Crystal, Symmetry, System, Functional, Remark, Result
Ni0.25Co0.75Si, P213, random mixed crystal, r²SCAN, -, average volume per atom 10.6 Å3/atom
monoclinic SrCa5O6, C2/m, "H_{i}, at the chemical potential limit most favorable to the defect", r²SCAN with HSE06 band edges, -, E_form (EF at midgap) 1.47 eV
triclinic C15H12CoN6O3, P-1, -, r²SCAN+rVV10, -, out-of-plane distance between a layer's outermost nuclei 6.58 Å; d_interlayer (bulk) 5.48 Å; shortest interlayer contact 1.73 Å
tetragonal AlCrSbO6, P42nm, "(110)-oriented surface, terminated by 3 O over Al2Cr2Sb2O6", r²SCAN+U, -, out-of-plane displacement of outer oxygen atoms (positive away from the slab centre) -0.01 Å
cubic HfV2O7 (hafnium pyrovanadate), Pa-3, -, r²SCAN, -, calculated bandgap energy 3.05 eV
monoclinic Cu2Ga2Se3S, C2, "Si_{Ga}, at the chemical potential limit most favorable to the defect", r²SCAN with HSE06 band edges, -, "defect formation energy ΔHD,q (q = +1, EF = EV) -0.05 eV; defect formation energy ΔHD,q (q = 0, EF = EV) 1.47 eV; defect formation energy ΔHD,q (q = -1, EF = EV) 3.29 eV"
monoclinic BaMnFeF7, P21/c, "(010)-oriented surface, terminated by F over F", r²SCAN+U, -, energy of the lowest unoccupied surface state below the CBM 0.23 eV; directionally averaged tensile surface stress -0.2 N/m
orthorhombic Sr3Al2Si2, Immm, "neutral Va_{Si}, Si-rich limit", r²SCAN, -, formation enthalpy 2.60 eV
LiLa2HO3, Immm, "(011) surface, ending in LiH over O, from the bulk band edges", HSE06, -, E_vac − E_VBM 5.75 eV
Hf3NbC2N2, R-3m, "(10-11) surface, ending in N over Hf", r²SCAN, -, vacuum work function 4.44 eV
monoclinic Ti2RhIrAs2, Pm, "C_{As}, at (0.12, 0.5, 0.88) on the 1b Wyckoff position", r²SCAN with HSE06 band edges, further charges may be stable, ZPL energy for electron capture by the 0 charge state 1.41 eV; relaxation energy for electron capture in charge state 0 0.41 eV; mean phonon energy Eph for capture of an electron by the 0 charge state 23 meV; lower limit of the Huang-Rhys parameter for electron capture at q = 0 18.3; classical activation energy for non-radiative electron capture by a centre of charge 0 0.60 eV; PL peak position for radiative electron capture by the 0 charge state 1.00 eV
monoclinic Sr2GaGeN, P21/m, O_{N}, r²SCAN with HSE06 band edges, -, transition level ε(+1/0) measured from the VBM 0.47 eV; transition level ε(+1/0) measured down from the CBM 0.02 eV